formula; system; method; remark; initial-state adsorption energy Ead (negative for binding) [eV]; ΔE_rxn from isolated reactants to product [eV]
Si(100)-2×1 with the dangling bond of every dimer atom saturated by one F; "etch step (*Si)2(*SiF)CF + HF(g) → (*Si)(*SiF)CHF + *SiF (HF breaking the C-Si back bond; C in place of the reacting Si atom), 1.18 nm² cell"; rev-vdW-DF2//r²SCAN+rVV10; not checked against measurements; -0.36; -0.77